First-principles data

[r2SCAN+rVV10] near-interface V_O, amorphous SiO2 on 1L MoS2, 4.5 Å into the amorphous SiO2 from interface 1, total charge 0, reaction: Si-Si + H2O → Si-OH + H-Si (remark: one path at one site in one model; may include a change elsewhere in the stack; the reactants have a lower arrangement; the products have a lower arrangement; not checked against measurements): total-energy change from initial to final state = -0.67 eV